DFT results

Task: estimate the rev-vdW-DF2 result for NCH2CH2N adsorbed on Al/Ni-terminated NiAl(110).
Answer: shortest bond from adsorbate N to surface Al 1.91 Å, shortest bond from adsorbate N to surface Ni 1.98 Å, N-C bond length within the adsorbate 1.48 Å, longest C-H bond length within the adsorbate 1.11 Å and C-C bond length within the adsorbate 1.53 Å

Task: estimate the r2SCAN+rVV10 result for N$_2$ adsorbed on an amorphous Al$_2$O$_3$ surface carrying 7.2 F per nm² (non-dissociative adsorption, θ = 0.90 nm⁻²) (remark: one small patch, and a learned potential made the glass; the surface is metastable, as it has a lower form).
Answer: shortest bond from adsorbate N to surface Al 2.23 Å and largest change in N-N bond length on adsorption -0.002 Å